Computed values

TiCl4 adsorbed on fluorinated monoclinic HfO2(-111), with 18.3 F per nm² (coverage 0.76 per nm², intact) was studied in r²SCAN+rVV10 (remark: partly dissociated, with a bond stretched by over 18%; the surface is metastable, as it has a lower form; a bond of the surface opens), where its shortest bond from adsorbate Cl to surface Hf equals 2.46 Å, its shortest bond from adsorbate Ti to surface F equals 2.07 Å and its largest change in Ti-Cl bond length on adsorption equals 0.558 Å.